Calculated properties

According to r²SCAN, a Zn atom (bonded to 4 O at 1.94 to 2.03 Å) in amorphous In-Ga-Zn oxide (In:Ga:Zn = 1:1:4) (defect-free, quenched sample 2) (remark: such values missed their lab check; a learned potential made the glass) has a quadrupole coupling C_Q of ⁶⁷Zn of 24.6 MHz and a field-gradient asymmetry η of 0.30. At the LAK on r2SCAN geometries level, a Zn atom (bonded to 4 O; 3.49 Å from the defect) at an O vacancy (charge 0; the missing O was bonded to 2 Ga and 1 Zn; nearest metals Ga at 1.4 Å, Ga at 1.6 Å, Zn at 2.2 Å, Ga at 3.3 Å and In at 3.3 Å) in amorphous InGaZnO4 of low density (5.24 g/cm³) (remark: such values missed their lab check; a learned potential made the glass) shows a quadrupole coupling C_Q of ⁶⁷Zn of 28.7 MHz. According to r²SCAN, a Zn atom (bonded to 4 O at 1.95 to 2.06 Å) in amorphous In-Ga-Zn-O (In:Ga:Zn = 2:1:1) (sample 3, generated by quenching, no defect introduced) (remark: such values missed their lab check; a learned potential made the glass) has a quadrupole coupling C_Q of ⁶⁷Zn of -19.6 MHz and a field-gradient asymmetry η of 0.86. According to LAK on r2SCAN geometries, a Zn atom (bonded to 4 O at 1.99 to 2.03 Å) in indium zinc oxide (amorphous, 1 In per 3 Zn) (sample 4, generated by quenching, no defect introduced) (remark: such values missed their lab check; a learned potential made the glass) has a quadrupole coupling C_Q of ⁶⁷Zn of -11.1 MHz. At the HSE06 on r2SCAN geometries level, a Zn atom (bonded to 5 O at 1.94 to 2.14 Å) in amorphous In-Ga-Zn-O (In:Ga:Zn = 1:3:6) (sample 1, generated by quenching, no defect introduced) (remark: such values missed their lab check; a learned potential made the glass) shows a quadrupole coupling C_Q of ⁶⁷Zn of 7.7 MHz. At the r²SCAN level, a Zn atom (bonded to 5 O; to 4 O without the defect; 2.59 Å from the defect) at interstitial H (charge -1; as a hydroxyl; nearest metals Zn at 2.3 Å, Zn at 2.6 Å, Zn at 2.6 Å, Zn at 2.6 Å and Zn at 2.7 Å) in indium zinc oxide (amorphous, 1 In per 2 Zn) (remark: such values missed their lab check; a learned potential made the glass; it may ionize in a larger cell; metals trap two of the electrons, and in HSE06 such forms are almost never as stable as charge +1) shows a quadrupole coupling C_Q of ⁶⁷Zn of -20.8 MHz and a field-gradient asymmetry η of 0.67. At the LAK on r2SCAN geometries level, a Zn atom (bonded to 4 O; 3.74 Å from the defect) at interstitial H (charge -1; as a hydroxyl; nearest metals Ga at 2.5 Å, Ga at 2.6 Å, Zn at 2.7 Å, Zn at 2.7 Å and Zn at 3.0 Å) in amorphous In-Ga-Zn-O (In:Ga:Zn = 2:1:2) (remark: such values missed their lab check; a learned potential made the glass; it may ionize in a larger cell; metals trap two of the electrons, and in HSE06 such forms are almost never as stable as charge +1; includes a lasting rearrangement of the glass) shows a quadrupole coupling C_Q of ⁶⁷Zn of -17.1 MHz. At the r²SCAN level, a Zn atom (bonded to 3 O and 1 H; to 3 O without the defect; 1.95 Å from the defect) at interstitial H (charge -1; as H on metal; nearest metals Zn at 1.6 Å, Zn at 1.8 Å, Zn at 1.9 Å, Zn at 3.3 Å and Zn at 3.4 Å) in amorphous Ga-Zn oxide (Ga:Zn = 1:5) (remark: such values missed their lab check; a learned potential made the glass; usually not the lowest form at this charge) shows a quadrupole coupling C_Q of ⁶⁷Zn of 38.2 MHz and a field-gradient asymmetry η of 0.45.